We ran WC on trigonal Sc₂HfN₃ [P-3m1, no. 164] and found that its calculated band gap Eg is 0.00 eV.